Simulation summary

At the r2SCAN level, Ho2CoIn8 in P4/mmm shows a net magnetic moment excluding 4f moments of 0.00 μB per formula unit.